Simulation summary

| formula | space group | system | method | remark | result |
|---|---|---|---|---|---|
| decomposition of adsorbed SiH$_{2}$CH$_{3}$ to adsorbed SiHCH$_{3}$ and adsorbed H on silicon-terminated TiSi(210) (indexed with b < c < a) | - | - | harmonic transition-state theory on optB88-vdW//rev-vdW-DF2 | the same calculation in rev-vdW-DF2 missed its lab check on barriers | log10 of the forward rate constant in s⁻¹ (200 °C) 10.7; log10 of the forward rate constant in s⁻¹ (300 °C) 11.2; log10 of the forward rate constant in s⁻¹ (400 °C) 11.5; log10 of the backward rate constant in s⁻¹ (300 °C, per site at unit coverages) 12.2 |
| the aqueous equilibrium C4H7NO4 ⇌ C4H6NO4⁻ + H⁺ | - | ligand, in any protonation state: iminodiacetate | PBE0-D3(BJ)/SMD//B3LYP-D4 with no outer waters and a literature proton hydration energy | the same calculation in ωB97M-V/SMD missed its lab check; the method's mean absolute error on like measurements is 3.8 log units | pKa at 25 °C 4.3 |
| gaseous SnCl4⁻ | - | doublet, anion of: tin tetrachloride | ωB97X-D3(BJ) | - | shortest Sn-Cl distance (center to ligand) 2.383 Å; longest Sn-Cl distance (center to ligand) 2.497 Å; smallest Cl-Sn-Cl angle 100 degrees; largest Cl-Sn-Cl angle 149 degrees |
| W | Im$\bar{3}$m | Na diffusing by the vacancy mechanism, substituting for W, as a complex with a vacant W site | optB86b-vdW on r2SCAN geometries | not checked against measurements | migration barrier (in all three dimensions) 1.71 eV; top of the highest hop in which the guest moves (above the lowest guest-vacancy pair) 0.41 eV; solute-vacancy binding energy (positive if they attract) 0.24 eV |
| cubic Y2O3 | Ia-3 | N on O's site, charge +3, spin 1, about C1 symmetry, nucleus: Y with 5 O at 2.12 to 2.28 Å and 1 N at 2.68 Å, 2.68 Å from the atom with the most spin | hybrid DFT (HSE06) | this charge is never the stable one | net spin on the atom (in its Voronoi cell) 0.011 electrons; net p spin on the atom (in its PAW sphere) 0.008 electrons; net d spin on the atom (in its PAW sphere) 0.003 electrons; net f spin on the atom (in its PAW sphere) 0.002 electrons |
| reaction SiHClBrI(g) + e⁻ → SiClBrI⁻(g) + H(g) | - | - | r2SCAN-D4//ωB97X-D3(BJ) | not checked against measurements | thermochemical threshold energy at 0 K 0.58 eV |
| Ni$_{3}$Si | Pm$\bar{3}$m | substitutional C (C_Si) in the off-centre configuration | RPBE | not checked against measurements | formation energy relative to that of C's most stable site (extreme Ni-rich limit, where a native defect costs no energy) 0.52 eV; formation energy relative to that of C's most stable site (extreme Si-rich limit, where a native defect costs no energy) 2.14 eV; formation energy relative to that of C's most stable site (chemical potentials midway between their two extremes) 1.33 eV |
| amorphous form of InGaZnO$_{4}$ | - | O atom (bonded to 2 In, 1 Ga and 1 Zn; 3.47 Å from the defect) at interstitial H (charge +1; as a hydroxyl; nearest metals Ga at 2.4 Å, Ga at 2.7 Å, Zn at 2.7 Å, Ga at 2.8 Å and Ga at 3.2 Å) | DFT (r2SCAN) | not checked against measurements; a learned potential made the glass; includes a lasting rearrangement of the glass; without the cell's charged background, about 0.2 eV higher per unit of positive charge; with the core hole its sign may differ | initial-state O 1s binding-energy shift (relative to its element's mean in the defect-free film) 0.03 eV; initial-state O 1s binding-energy shift (relative to the same atom without the defect) 0.32 eV |
| tetragonal (P42/nmc) HfO2 with Mg on 3.12% of the cation sites and compensating vacancies on 1.56% of the O sites | - | clamped to the polar phase's (001) plane at -3% biaxial strain, in its own lowest orientation, one quasi-random Hf31MgO63 cell | r2SCAN+rVV10 | this method missed its lab check; the tetragonal cell is distorted, and is tetragonal only on average | energy relative to the polar Pca21 film 23.0 meV per formula unit |
| Ge-I | - | interstitial O atom next to an interstitial H atom ($\mathrm{O_{i}}$–$\mathrm{H_{i}}$), at the experimental lattice parameters, charge state +1 | DFT (r2SCAN) | such values missed their lab check; one k-point can split like atoms by about 0.3 eV | initial-state Ge 2p binding-energy shift from the perfect crystal (mean over 2 atoms 2.1 Å from the defect's centre) 0.62 eV; initial-state Ge 2p binding-energy shift from the perfect crystal (mean over 2 atoms 2.8 Å from the defect's centre) 0.17 eV; initial-state Ge 2p binding-energy shift from the perfect crystal (mean over 2 atoms 3.2 Å from the defect's centre) 0.33 eV; initial-state Ge 2p binding-energy shift from the perfect crystal (mean over 2 atoms 3.4 Å from the defect's centre) 0.14 eV; initial-state Ge 2p binding-energy shift from the perfect crystal (mean over 4 atoms 3.8 Å from the defect's centre) 0.27 eV; initial-state Ge 2p binding-energy shift from the perfect crystal (mean over 2 atoms 3.9 Å from the defect's centre) 0.22 eV |
| gas-phase ion-pair formation e⁻ + MeOH → OCH3⁺ (rearranged) + H⁻ + e⁻ | - | parent molecule: methanol | CCSD(T)//ωB97X-D3(BJ) | not checked against measurements | thermochemical threshold energy at 0 K 10.86 eV |
| amorphous SiO$_{2}$ with 4.1 OH/nm² | - | inhibitor layer of benzaldehyde (bound by benzaldehyde + H* → C7H7O*), A = 1.45 nm², θ = 0.7 molecules nm⁻² | r2SCAN+rVV10 | one patch of a glass that a learned potential made; the slab has a lower form; this layer may not form | highest occupied level of the slab (relative to vacuum) -6.81 eV; lowest unoccupied level of the slab (relative to vacuum) -1.83 eV |
| a-Si$_{3}$N$_{4}$ with 4.3 NH$_{2}$/nm² and 4.3 NH/nm² | - | reaction [C5H7O2]* + HfCp(OMe)3 → OMe* + [C5H7O2]Hf(C5H5)(OMe)2 (HfCp(OMe)3 = (cyclopentadienyl)trimethoxohafnium) at a full inhibitor layer of acetylacetone (enol) (bound by Hacac + NH2* → C5H7O2* + NH3; 3.4 per nm²), less one molecule per cell,, cell footprint 1.16 nm², gas pressure set to 10 Pa | transition-state theory on rev-vdW-DF2//r2SCAN+rVV10 | not checked against measurements; an unconfirmed saddle; its edge-sharing tetrahedra may be unusually reactive; one patch of a glass that a learned potential made; the slab has a lower form; with estimated vibrations | log10 of the net rate per site in s⁻¹, ignoring competing reactions (150 °C) -31.2; log10 of the net rate per site in s⁻¹, ignoring competing reactions (250 °C) -26.3; log10 of the net rate per site in s⁻¹, ignoring competing reactions (350 °C) -23.0 |
| Sn-O cleavage by aqueous acetic acid in a Sn(OH)$_{3}$-OSn(OH)$_{3}$ cluster representing SnO$_{2}$ | - | with 3 extra explicit water molecules and 1 M etchant, route where the new group first attaches to the metal | r2SCAN-D4/SMD//B3LYP-D4 | this method missed its lab check; includes the metal's uptake of water; the metal may hold too few waters; forms with a further bridge, which can be much lower, were left out | Gibbs energy of the reactant complex relative to the separated reactants (25 °C) -55.8 kJ/mol; Gibbs energy of the first transition state relative to the separated reactants (Sn-O forms, 25 °C) -48.7 kJ/mol; Gibbs energy of the intermediate relative to the separated reactants (with the bond whole and a new group other than water on the metal, 25 °C) -100.7 kJ/mol; Gibbs energy of the second transition state relative to the separated reactants (Sn-O forms and Sn-O breaks, 25 °C) -55.9 kJ/mol; Gibbs energy of the product complex relative to the separated reactants (25 °C) -82.9 kJ/mol |
| gas-phase reaction CoF$_{4}$⁻ → CoF$_{3}$⁻ + F | - | - | ωB97M-V//ωB97X-D3(BJ) | not checked against measurements | dissociation energy at 0 K 3.38 eV |
| Mg/Si co-substituted wurtzite AlN with cation-site fractions of 16.7% Mg and 16.7% Si | - | no applied stress, one SQS realization with cell contents Al$_{32}$Mg$_{8}$Si$_{8}$N$_{48}$ | DFT (PBEsol) | - | static permittivity perpendicular to c (at fixed strain) 8.64; static permittivity along c (at fixed strain) 10.06 |
| surface dissociation step CH$_{3}$NCH$_{2}$* + * → CH$_{3}$NCH* + H* on Co/Si-terminated CoSi(100) | - | - | harmonic transition-state theory on r2SCAN+rVV10//rev-vdW-DF2 | the same calculation in rev-vdW-DF2 missed its lab check on barriers; the slab's lower magnetic state isn't used | log10 of the forward rate constant in s⁻¹ (200 °C) 8.3; log10 of the forward rate constant in s⁻¹ (300 °C) 9.3; log10 of the forward rate constant in s⁻¹ (400 °C) 10.0; log10 of the backward rate constant in s⁻¹ (300 °C, per site at unit coverages) 10.7; log10 of the reaction probability per collision from the gas (300 °C) 0.0 |
| amorphous-phase HfO$_{2}$, θ(F) = 6.7 nm⁻² | - | reaction Hf* + F* + CH3OH(g) → Hf(OCH3)* + HF(g) at a top Hf atom (originally bonded to 5 F and 1 O), lateral cell area of 1.19 nm² | ωB97M-V//r2SCAN+rVV10 | not checked against measurements; one patch of a glass that a learned potential made; the surface is metastable, as it has a lower form | reaction energy of the ligand's uptake 0.01 eV |
| a-In–Ga–Zn–O with cation ratio In:Ga:Zn = 10:1:1 | - | O atom (bonded to 2 In and 1 Ga; to 3 In without the defect; 2.83 Å from the defect) at interstitial H (charge -1; as a hydroxyl; nearest metals In at 2.5 Å, In at 2.8 Å, In at 2.8 Å, Ga at 2.8 Å and Zn at 2.9 Å) | DFT (r2SCAN) | not checked against measurements; a learned potential made the glass; it may ionize in a larger cell; metals trap two of the electrons, and in HSE06 such forms are almost never as stable as charge +1; includes a lasting rearrangement of the glass; without the cell's charged background, about 0.2 eV higher per unit of positive charge; with the core hole its sign may differ | initial-state O 1s binding-energy shift (relative to its element's mean in the defect-free film) -0.29 eV; initial-state O 1s binding-energy shift (relative to the same atom without the defect) 0.28 eV |
| Ca-doped polar orthorhombic ZrO$_{2}$ (Pca2₁) with Ca on 3.12% of cation sites and charge-compensating vacancies on 1.56% of O sites | - | no applied stress, one SQS realization with cell contents Zr$_{31}$CaO$_{63}$ | hybrid DFT (HSE06) | not checked against measurements | Hill bulk modulus 204 GPa; Hill shear modulus 101 GPa |
| a-In–Ga–Zn–O with cation ratio In:Ga:Zn = 3:1:1 | - | O atom (bonded to 2 In and 1 Ga at 1.81 to 2.14 Å), defect-free, melt-quenched sample 3 | DFT (r2SCAN) | such values missed their lab check; a learned potential made the glass | quadrupole coupling C_Q of ¹⁷O 5.02 MHz; field-gradient asymmetry η 0.55 |
| Ca-doped polar orthorhombic ZrO$_{2}$ (Pca2₁) with Ca on 3.12% of cation sites and charge-compensating vacancies on 1.56% of O sites | - | biaxially strained (+3%) (001) film, one Zr$_{31}$CaO$_{63}$ special quasi-random supercell, monodomain state, direction 1 the long axis and direction 3 the polar axis, with P measured from fluorite | DFT-LDA | not checked against measurements | elastic constant C11 238 GPa; elastic constant C22 338 GPa; elastic constant C33 318 GPa; elastic constant C23 103 GPa; elastic constant C13 77 GPa; elastic constant C12 65 GPa |
| the gas-phase ion-pair formation e⁻ + WO(OH) → W(OH)⁺ + O⁻ + e⁻ | - | - | r2SCAN-D4//ωB97X-D3(BJ) | not checked against measurements | thermochemical threshold energy at 0 K 13.69 eV |
| gas-phase reaction InH → In + H | - | - | a collision-limit estimate on PBE0-D3(BJ) | not checked against measurements; spin-orbit coupling is treated only roughly | log10 of an upper bound on the high-pressure rate constant in s⁻¹ (200 °C) -10.7; log10 of an upper bound on the high-pressure rate constant in s⁻¹ (300 °C) -6.2; log10 of an upper bound on the high-pressure rate constant in s⁻¹ (400 °C) -3.1 |
| gaseous WI | - | name: tungsten monoiodide | ωB97M-V//ωB97X-D3(BJ) | not checked against measurements; includes a large, rough spin-orbit shift; probably a little low, as the bonds to iodine come out too short | vertical electron affinity 1.71 eV |
| single Ti atom on freestanding monolayer 1H-TaS$_{2}$ with an O_S substitutional defect in the upper face | - | - | r2SCAN+rVV10 on rev-vdW-DF2 geometries | this method missed its lab check; noisy, as this method makes the sheet falsely magnetic | binding energy (at its deepest site, against the free atom, positive if bound) 6.38 eV; energy relative to the free atom (at the transition state for passing through) -2.79 eV; energy relative to an adatom on the pristine sheet (at its deepest site) -0.59 eV; energy relative to an adatom on the pristine sheet (at the transition state for passing through) 2.99 eV |
| AlCl3 on the TiN(111) surface with a full monolayer of F substituting for the next N layer | - | intact molecule, surface coverage 1.08 nm^-2 | rev-vdW-DF2 | an idealized termination; at best metastable, as a reacted form is lower in r2SCAN+rVV10 | shortest bond from adsorbate Al to surface F 2.01 Å |
| AlN | P6$_{3}$mc | N primary knock-on atom (PKA), wurtzite, PKA bonded to 4 Al, 192-atom supercell at 0 K, recoil direction [0.19 0.81 -1 0.17], 14° from the direction to a bonded neighbor, impact parameter 0.4 Å with the Al atom 1.8 Å ahead, single trajectory at a PKA energy of 61.6 eV | r2SCAN molecular dynamics | - | kinetic energy of the struck atom (at 2.32 fs) 50.46 eV; kinetic energy of the struck atom (at 3.52 fs) 28.45 eV; kinetic energy of the struck atom (at 5.47 fs) 11.74 eV; kinetic energy of the struck atom (at 8.27 fs) 18.16 eV; kinetic energy of the struck atom (at 11.83 fs) 16.09 eV; kinetic energy of the struck atom (at 17.12 fs) 13.32 eV |
| gas-phase reaction MoOF$_{4}$ + HI → MoOF$_{3}$I + HF | - | - | PBE0-D3(BJ)//ωB97X-D3(BJ) | the same calculation in ωB97M-V missed its lab check on transition metals' reaction enthalpies | reaction enthalpy at 298 K 16.1 kJ/mol |
| MgO | Fm-3m | interstitial H, charge -1, no free-carrier scattering, 1e20 defects/cm³ | PBEsol (partly with r2SCAN force constants) + T-matrix and Boltzmann transport | the same calculation in r2SCAN missed its lab check on dopants that give free carriers; the defect's scattering is probably a little low | reduction of the lattice thermal conductivity at 300 K 25 %; added thermal resistivity at 300 K 6.0 m K/kW |
| SiF$_{2}$N(CH$_{3}$)$_{2}$* → N(CH$_{3}$)$_{2}$* + SiF$_{2}$* on the Si-terminated (10$\bar{1}$1) surface of hexagonal MoSi$_{2}$ | - | - | rev-vdW-DF2 | - | N-Si distance in the transition state (breaking bond) 2.86 Å; magnitude of the transition state's imaginary frequency (rigid slab) 87 cm-1; net Bader charge on the adsorbate in the transition state -0.76 e; zero-point correction to the forward barrier -0.05 eV |
| single gas-phase pair of neutral Co and Ag atoms | - | in the lowest electronic state located | scalar-relativistic r2SCAN | - | highest occupied orbital energy (0.3 Å apart) -5.63 eV; highest occupied orbital energy (0.35 Å apart) -5.91 eV; highest occupied orbital energy (0.4 Å apart) -5.85 eV; highest occupied orbital energy (0.45 Å apart) -5.30 eV; highest occupied orbital energy (0.5 Å apart) -5.80 eV; highest occupied orbital energy (0.6 Å apart) -4.69 eV |